Task: estimate the HSE06 ΔSCF on r2SCAN+rVV10 geometries result for a surface Al atom (bonded to 3 O, and to O of the adsorbate; 0.3 Å above the adsorbate-free surface's top heavy atom) beside intact adsorbed CO2 on bare α-Al2O3 (0001) substrate (θ = 0.73 nm⁻²).
Answer: aluminum 2p3/2 core-electron binding energy shift (ΔCEBE) from the same level in the substrate 0.49 eV

Q: What does r2SCAN ΔSCF on r2SCAN+rVV10 geometries give for a surface Al atom (bonded to 6 Ru and 4 Al, and to 2 Co of the adsorbate; 0.1 Å below the adsorbate-free surface's top heavy atom) beside reacted dicobalt hexacarbonyl tert-butylacetylene (split into C10H9Co2O4 (on Al and Ru), 2 × CO (on Ru) and H (on Ru)) on clean RuAl(110) surface (θ = 1.00 nm⁻²) (remark: its lab check passed, but had no case like this; other products may be lower)?
A: The aluminum 2p3/2 core-electron binding energy shift (ΔCEBE) from the same level in the substrate is 0.39 eV, the initial-state term of ΔEB(Al 2p3/2) relative to the substrate line is 0.41 eV and the final-state contribution to the Al 2p3/2 core-level shift relative to the substrate peak is -0.02 eV.